Computed values

* amorphous SiO₂ with 4.1 OH/nm², reaction O-[C6H15Si]* + MoCl5 → O-MoCl4* + [C6H15Si]Cl at a full inhibitor layer of butyl(dimethylamino)dimethylsilane (bound by SiMe2(nBu)(NMe2) + H* → SiC6H15* + C2H7N; 2.1 per nm²), less one molecule per cell,, 1.45 nm² surface unit cell, gas-phase pressure of 10 Pa: transition-state theory on rev-vdW-DF2//r2SCAN+rVV10 (remark: not checked against measurements; one patch of a glass that a learned potential made; the slab has a lower form; with estimated vibrations) log10 of the rate constant of the reaction from the adsorbed state in s⁻¹ (400 °C) -3.2
* bare Mo(110), reaction MoO2Cl2 → MoO2Cl* + Cl* at a full inhibitor layer of butanoic acid (bound by nPrCOOH → C4H7O* + O* + ½ H2; 3.9 per nm²), 1.54 nm² cell, gas at 10 Pa: transition-state theory on rev-vdW-DF2//r2SCAN+rVV10 (remark: not checked against measurements; a lower path may exist; from a constrained structure, not a true saddle; the inhibitors move aside, over an unknown barrier; the top may be a constrained point on the way into the layer; with estimated vibrations) log10 of the rate constant of the reaction from the adsorbed state in s⁻¹ (400 °C) 8.5